First-principles data

In the lab, unstrained Ru2Gd (phase not stated) shows a saturation moment per atom of 2.12 μB.
Q: What does DFT (LDA) give for Ru2Gd [Fd-3m, #227] ((001) in-plane biaxial strain of -1.2%)?
A: The net spin moment is 2.26 μB per atom.

Task: estimate the HSE06@PBE result for Nb2LiKO6 [R3m, #160] ((0001) in-plane biaxial strain of +0.8%).
Answer: calculated minimum direct band gap 3.932 eV